formula & symmetry & system & functional & remark & result \\
\hline
bare tetragonal SrTiO3(001), SrO-ended & - & ordered monolayer of the sulfonic acid C4H10O3S (R-SO3H → RSO3* + H*, R = butyl, H* on a surface anion), surface density 4.95 molecules per nm², 3 in each cell & rev-vdW-DF2 & this kind of calculation missed its lab check; such tilts were far too large & tail tilt ⟨θ⟩ from the surface normal 28 deg \\
Pb single atom on free-standing 1H-phase MoS$_2$ monolayer with one Re dopant occupying one Mo site & - & - & RPBE on r2SCAN+rVV10 geometries & not checked against measurements; assumes that the spin changes freely & permeation barrier across the sheet, referenced to the landing site 6.82 eV \\
amorphous silicon oxycarbide with 9% C and no H (modelled as Si42C10O64) & - & reaction Si-O + H2S → Si-SH + H-O of one molecule with one Si-O bond, at one 1.67 Å bond picked for a low transition state and for a low product, with the attacked Si bonded to 4 O, and the leaving O to 2 Si at an angle of 133° to the bond & PBE0-D3(BJ) on r2SCAN+rVV10 geometries & the same calculation in r2SCAN+rVV10 missed its lab check on reaction energies; the glass is a bond-switching model & reaction energy relative to the gas-phase molecule and the pristine glass (negative = exothermic) -1.10 eV \\
wurtzite-structure GaN containing 8.33 at.% zinc and 8.33 at.% silicon relative to total cations & - & (0001) thin film, in-plane biaxial strain -2%, one Ga$_{40}$Zn$_4$Si$_4$N$_{48}$ quasirandom supercell, homogeneous ferroelectric switching along the path through the planar h-BN-like configuration & DFT-r2SCAN & not checked against measurements & ΔE$_{sw}$ (switching barrier) 637.3 meV per formula unit; ΔE(reversed − initial), same dopant site occupancy 0.9 meV per formula unit; ½ΔP on switching, c-axis component 143.3 μC cm⁻² \\
reactant complex of the gas-phase oxidative addition Rh(EtCp) + PH3 → RhH(EtCp)(PH2) & - & total spin 1 & r2SCAN-D4//ωB97X-D3(BJ) & not checked against measurements & enthalpy relative to the separated reactants at 298 K -185.6 kJ/mol \\
elemental silicon & Fd$\bar{3}$m & ordered alloy with Te substituting for 1 of 16 Si atoms, charge-neutral Si$_{15}$Te cell with R3m symmetry, sheared on the (111) plane in the [11$\bar{2}$] direction, remaining stresses relaxed to zero & DFT-r2SCAN & the cell distorts with no load, and only one orientation of that was followed; a metastable form, as the cell has a lower one with no load & strain along the plane normal under 1.4% shear 0.0 %; strain along the plane normal under 3.5% shear 0.0 %; strain along the plane normal under 7% shear 0.0 %; strain along the plane normal under 8.8% shear 0.1 %; strain along the plane normal under 9.6% shear 0.1 %; strain along the plane normal under 10.1% shear 0.0 % \\
CoCp2 adsorbed on Co/Si-terminated CoSi(100) precovered with 1.9 (Cp) per nm² & - & 1.56 nm² cell & optB88-vdW//rev-vdW-DF2 & the same calculation in rev-vdW-DF2 missed its lab check on clean surfaces & E$_{ads}$ (negative if bound) -1.46 eV; adsorption energy difference from the bare surface (positive if weaker) -0.06 eV \\
ZrO$_2$:La (Pca2₁, 6.25% cation-site substitution, 1.56% of O sites vacant for charge balance) & - & epitaxially strained to the (001) plane of the polar phase at -1% biaxial strain, in its own lowest-energy orientation, single Zr$_{30}$La$_2$O$_{63}$ SQS & r2SCAN+rVV10 & - & La effective coordination number 6.6; average bond length l$_{av}$ of La 2.389 angstrom; Zr effective coordination number 6.6; average bond length l$_{av}$ of Zr 2.137 angstrom; O effective coordination number 3.3; average bond length l$_{av}$ of O 2.142 angstrom \\
cyclo[CH(SiI$_3$)CHCHCHCH]* → Cp(ads) + SiI$_3$* on the Co/Si-terminated (110) surface of CoSi$_2$ & - & - & r2SCAN+rVV10//rev-vdW-DF2 & not checked against measurements & ΔE of reaction with adsorbates at infinite separation -1.12 eV \\
aqueous reaction of HF with MoO$_2$(OH)-NHMoO$_2$OH (a model cluster for the oxidised surface of molybdenum nitride) that breaks the Mo–N bond & - & microsolvated by 3 extra waters, 1 mol/L etchant, metal binds the entering ligand first & B3LYP-D4/C-PCM & this method missed its lab check; the metal has fewer neighbors than in many solids, so may react far more easily than its film; the metal may hold too few waters; ωB97M-V's barriers on metals are below measured ones; forms with a further bridge, which can be much lower, were left out & ΔG(lower → upper point) at T = 25 °C using the barrier-determining pair from ωB97M-V 16.3 kJ/mol \\
the reaction Mo(cyclo[C(CH2CH2)CHCHCHCH])* → Mo* + cyclo[C(CH2CH2)CHCHCHCH]* on Mo(110) & - & - & harmonic transition-state theory on optB88-vdW//rev-vdW-DF2 & the same calculation in rev-vdW-DF2 missed its lab check on barriers; an adsorbate's ring lies on the surface, and has nearly left its metal; the barrier may be far too high, as the path may not begin at the reactant's lowest pose & log10 of the rate constant of the forward reaction in s⁻¹ at 200 °C 7.6; log10 of the rate constant of the forward reaction in s⁻¹ at 300 °C 8.5; log10 of the rate constant of the forward reaction in s⁻¹ at 400 °C 9.1 \\
the reaction Ir(cod)(Cp)* → Ir(cod)* + (Cp)* on Ir(111) precovered with 1.2 (Cp) per nm² & - & 1.61 nm² cell, cod: 1,5-cyclooctadiene & optB88-vdW//rev-vdW-DF2 & the same calculation in rev-vdW-DF2 missed its lab check on clean surfaces' barriers; DFT didn't follow the whole path & E$_{TS}$ − E$_{IS}$, with the adsorbed reactant as initial state 1.13 eV \\
amorphous In-Ga mixed oxide with a molar In-to-Ga ratio of 1:2 & - & Ga atom (bonded to 4 O at 1.80 to 1.87 Å) (the higher in coupling of 2 such), sample 8, generated by quenching, no defect introduced & r2SCAN with semicore states & such values missed their lab check; a learned potential made the glass & ⁷¹Ga quadrupole coupling C_Q (eQV_zz/h) 16.9 MHz \\
near-interface O vacancy in HfO$_2$/GaN(0001) & - & 3.7 Å into amorphous HfO$_2$ from interface 1 (Ga face, (0001), of GaN), site bonded to 3 Hf & DFT-HSE06 & one site in one model & spin-only total magnetic moment of the supercell, charge state +2 0.00 Bohr magnetons; shortest Hf–Hf internuclear distance across the vacancy with defect charge q = +2 3.60 angstrom \\
a-InGaZnO (In:Ga:Zn = 2:1:2) & - & Zn atom (with a share of the trapped electrons; neighbours O at 1.97, 2.03 and 2.11 Å; nearest metal In at 2.71 Å; 2.46 Å from the defect) at an O vacancy holding one H (charge -1; as H on metal; the missing O was bonded to 1 Ga and 3 Zn; nearest metals Zn at 1.7 Å, Ga at 2.1 Å, Zn at 2.5 Å, Zn at 2.8 Å and In at 2.8 Å) & HSE06 on r2SCAN geometries & such values missed their lab check; a learned potential made the glass; it may ionize in a larger cell; metals trap two of the electrons, and in HSE06 such forms are almost never as stable as charge +1 & ⁶⁷Zn quadrupole coupling C_Q (eQV_zz/h) 34.9 MHz; EFG tensor asymmetry 0.37 \\
amorphous In-Ga-Zn oxide (In:Ga:Zn = 1:4:1) & - & O atom (bonded to 1 In and 2 Ga at 1.83 to 2.44 Å), defect-free, quenched sample 4 & LAK on r2SCAN geometries & such values missed their lab check; a learned potential made the glass & ¹⁷O quadrupolar coupling constant C_Q 5.51 MHz \\